First-principles data

| compound | case | method | bond distance of the new O–Si bond in the final state [Å] |
|---|---|---|---|
| α-cristobalite SiO2(101) with 4.9 F atoms per nm² | ligand transfer F* + CH3COOH → CH3COO* + HF, which hands CH3COO to a top Si atom (originally bonded to 3 O and 1 F), 1.63 nm² surface cell | r2SCAN+rVV10 | 1.64 |